Computed values

Compound, Space group, Method, Result
Ti4SiC2, Cmcm, DFT-r2SCAN, elastic stiffness constant C11 330 GPa; elastic stiffness constant C12 133 GPa; elastic stiffness constant C13 117 GPa; elastic stiffness constant C22 296 GPa; elastic stiffness constant C23 131 GPa; elastic stiffness constant C33 317 GPa
GdNpPO, Pmc21, DFT-r2SCAN, E_form -2.1 eV/atom
ZrV4Mo5, P4/mmm, DFT-r2SCAN, R(450 nm) 56 %; R(550 nm) 61 %; R(633 nm) 62 %; R(650 nm) 62 %
LaCrAs2, R-3m, DFT-r2SCAN, mean Bader atomic volume of lanthanum 21.9 Å³; mean Bader atomic volume of chromium 12.6 Å³; mean Bader atomic volume of arsenic 27.2 Å³